Simulation summary

In3Te (Imma) / HSE06 / calculated band gap: 0.0 eV